DFT results

crystal, space group, case, method, result
monoclinic Cd5HgS6, "Pm, no. 6", -, r2SCAN, unit cell dimension a 7.214 Å; cell parameter along the b axis 4.169 Å; lattice parameter c 10.20 Å
Hf5ZrN6, P2/m, "C substituting for N (site 1 of 4), 16.7% C", r2SCAN, unit cell dimension a 5.582 Å; cell parameter along the b axis 3.211 Å; lattice parameter c 7.862 Å; mean dopant-site bond length (CN = 6) 2.258 Å; lattice volume change on a per-atom basis 1.387 %
Al2GaP2As, P3m1, -, r2SCAN, unit cell dimension a 3.912 Å; lattice parameter c 9.587 Å; mass density 3.405 g/cc; average nearest-neighbor distance ⟨d_NN⟩ 2.378 Å; shortest interatomic distance 2.364 Å
trigonal PtBi2, "P31m, no. 157", "Au_Pt defect, 1 in 9", PBE, unit cell dimension a 6.684 Å; lattice parameter c 6.313 Å; mean dopant-site bond length (CN = 8) 2.957 Å; lattice volume change on a per-atom basis 0.312 %
cubic VNiP, "F-43m, no. 216", -, PBEsol, unit cell dimension a 5.380 Å; mass density 5.999 g/cc; average nearest-neighbor distance ⟨d_NN⟩ 2.329 Å; shortest interatomic distance 2.329 Å
hexagonal NbMnSi, "P-62m, no. 189", "Ga_Si defect (next to 6 Mn and 3 Nb), 11.1% Ga", PBEsol, unit cell dimension a 6.384 Å; lattice parameter c 3.437 Å; mean dopant-site bond length (CN = 9) 2.489 Å; lattice volume change on a per-atom basis 0.616 %
MgO, -, "film, in (001) orientation,, about 8 Å thick", LDA, unit cell dimension a 2.943 Å; average nearest-neighbor distance ⟨d_NN⟩ 2.074 Å; geometric thickness (center to center of the outermost atoms) 6.292 Å
tetragonal Ba2ScTaO6, "P4/mmm, no. 123", "N_O defect (next to 1 Ta), 1 in 24", PBE, unit cell dimension a 4.127 Å; lattice parameter c 8.425 Å; mean dopant–nearest-neighbour distance 1.956 Å; lattice volume change on a per-atom basis 0.412 %
monoclinic SiGe, "C2/m, no. 12", under -1% of biaxial strain in the (11-20) plane ({110} on the underlying cubic axes), PBEsol, unit cell dimension a 6.721 Å; cell parameter along the b axis 3.940 Å; lattice parameter c 6.713 Å
monoclinic Ti2SiGe, "C2/m, no. 12", -, PBEsol, unit cell dimension a 8.385 Å; cell parameter along the b axis 3.626 Å; lattice parameter c 4.380 Å; lattice parameter β (conventional cell) 116.5 °
monoclinic TaNbAl6, "C2/m, no. 12", -, PBEsol, unit cell dimension a 9.360 Å; cell parameter along the b axis 3.830 Å; lattice parameter c 7.659 Å
tetragonal BaS, "I4/mmm, no. 139", "Sb_S defect, under +1% of biaxial strain in the (001) plane, 6.25% Sb", PBEsol, unit cell dimension a 4.544 Å; lattice parameter c 6.376 Å; mean dopant-site bond length (CN = 6) 3.338 Å; lattice volume change on a per-atom basis 0.746 %